Simulation summary

We ran DFT-r2SCAN on coesite (SiO2) and found that its energy given off in reacting with ice is 0.00 eV per molecule and its mass that the first step takes up from ice is 0.00 %.

When BaCr2O4 (No. 59) is calculated with r²SCAN+U, the energy given off in reacting with ice is 0.30 eV per molecule.

When BeV2O4 (No. 14) is calculated with r²SCAN+U (remark: the crystal is unstable), the energy given off in reacting with ice is 0.27 eV per molecule.

We ran r²SCAN+U on V2SiO5 (No. 70) and found that its energy given off in reacting with ice is 0.14 eV per molecule.